DFT results

When a Si dangling bond (backed by two Si and one Ge) with added F near the interface of HfO2/SiO2 on Si0.5Ge0.5(001) strained to Si (0.6-Å depth in Si0.5Ge0.5 relative to interface 4, where the lower (001) face of Si0.5Ge0.5 meets SiO2) is calculated with HSE (remark: one site in one model; shallow levels aren't counted; a lower structure may be missing), the charge state stable throughout the band gap of Si0.5Ge0.5 is 0.00 e.